Calculated properties

[r2SCAN meta-GGA] InGaS2 (C2/c), (001) facet, t_film = 11.9 Å: average nearest-neighbor distance = 2.400 angstrom, vertical distance between the film's topmost and bottommost nuclei = 10.64 angstrom, closest atom–atom distance = 2.140 angstrom
[r2SCAN meta-GGA] monoclinic AlNbO4 (C2/m), (001) surface, 18.5 Å film: E_vac − E_CBM = 3.50 eV
[GGA-PBEsol] InGa4P4As (Imm2), Sn substituting for Ga (site 3 of 4), 1 in 12: calculated largest eigenvalue gap in the neighborhood of the Fermi level = 0.801 eV, calculated electronic gap between occupied and empty levels = 0.000 eV
[r2SCAN+rVV10] chalcopyrite zinc germanium diarsenide, Pb_Ge, substitution level 1/10: calculated largest eigenvalue gap in the neighborhood of the Fermi level = 0.527 eV, calculated electronic gap between occupied and empty levels = 0.527 eV; vs observed: undoped ZnGeAs2 (chalcopyrite, I-42d): band gap = 1.15 eV (300 K)
[SCAN0] chalcopyrite silver indium disulfide, Na_Ag, 25% Na doping: calculated largest eigenvalue gap in the neighborhood of the Fermi level = 2.716 eV, calculated electronic gap between occupied and empty levels = 2.716 eV; vs observed: undoped AgInS2 (chalcopyrite, I-42d): band gap = 1.9 eV
[MACE-MPA-0 (machine-learned potential)] Hf2Pt9Bi (P4/mmm), neutral Pt vacancy (site 2 of 4), 24-atom cell, from the pure elements: formation enthalpy = 1.98 eV
[PET-MAD-S 1.6+D3(BJ) (machine-learned potential)] RhPoBr (C2/m), 2D slab, 2-layer: cleaving energy = 0.46 J/m²
[HSE12] La3Cu4Al4 (I-42m), Au_Cu, substitution level 1/12: electronic density of states near the Fermi level (within about 0.4 eV) = 0.380 states/eV per atom
[DFT-LDA] Hf2Se3Te (Pm), 2D slab, 2-layer: electron work function = 5.20 eV
[HSE06 hybrid DFT] Cs2RbInI4 (P2/m), neutral In vacancy, 32-atom cell, from the pure elements (remark: doubtful: it includes the strain energy of another functional's geometry): formation enthalpy = 1.52 eV
[optPBE-vdW] Ta4Ir5Zn (P4/mmm): calculated band-gap energy = 0.00 eV
[DFT-LDA] Sn2Ge3 (C2/m), Si_Ge (site 2 of 3), substitution level 1/18: electronic density of states near the Fermi level (within about 0.4 eV) = 0.115 states/eV per atom
[vdW-DF-cx] Ir2Ni (I4/mmm): electronic density of states near the Fermi level (within about 0.2 eV) = 1.300 states/eV per atom, average v_F = 4.005 10⁵ m/s
[HSE12s] MnFe7 (Cmmm), (100) surface, 6.9 Å film (remark: doubtful): electron work function = 3.37 eV
[GGA-PBEsol] Pt2Ag3 (R-3m), (10-11) facet, t_film = 9.6 Å: electron work function = 4.91 eV
[HSE06 hybrid DFT] KCaClBr2 (Cmcm), (110) facet, t_film = 12.1 Å: E_vac − E_CBM = 2.02 eV
[r2SCAN meta-GGA] Zr4Mo3WSi4 (C2/m): calculated density = 7.628 g cm⁻³, average nearest-neighbor distance = 2.689 angstrom, unit cell dimension a = 5.372 angstrom, b = 14.33 angstrom, lattice constant c = 5.368 angstrom, conventional-cell β = 91.32 deg
[BEEF-vdW] Ag6InGa8 (R-3) (remark: doubtful): electronic density of states near the Fermi level (within about 0.4 eV) = 0.281 states/eV per atom
[r2SCAN-L] ZrAu3Al2 (P63/mmc), Pd_Au (11-fold site), substitution level 1/18: electronic density of states near the Fermi level (within about 0.4 eV) = 0.426 states/eV per atom
[PET-MAD-S 1.6+D3(BJ) (machine-learned potential)] ZrSnO4 (I-4m2), (100) facet, t_film = 7.9 Å: E_surf = 1.27 J/m²
[r2SCAN meta-GGA] LaAu2Ag2 (I4/mmm), (100) facet, t_film = 10.0 Å: E_surf = 1.08 J/m²
[r2SCAN meta-GGA] CdIn4Sb4S (R3m): formation enthalpy = -0.32 eV atom⁻¹
[GGA-PBEsol] V5Cr4Zn (P4/mmm), (101) facet, t_film = 5.7 Å: E_surf = 3.19 J/m²
[r2SCAN+D3(BJ)] triclinic La2W2O9, Cd_W (6-fold site), substitution level 1/4: total magnetization of the cell = 4 μ_B, maximum atom-resolved spin moment = 0.888 μ_B